Computed values

DFT (PBEsol) run on otherwise H-saturated Si(110) surface, band of the umbrella of SiH3 bonded to Si (one mode per cell) at the reacting site after the step SiH3Cl(g) → SiH3* + Cl* (at two bonded surface atoms (bare Si and bare Si)), lateral cell size 1.3 nm² (remark: not checked against measurements; the product may have lower forms) finished: IR intensity per cell from the dynamic dipole normal to the surface = 74 km/mol